{"formula": "HgSbP", "sg": "P3m1, #156", "xc": "DFT (LDA)", "volume [Å³/atom]": 22.2}
{"formula": "half-Heusler ScPtSb", "sg": "F-43m, #216", "xc": "DFT (r2SCAN)", "volume [Å³/atom]": 21.4}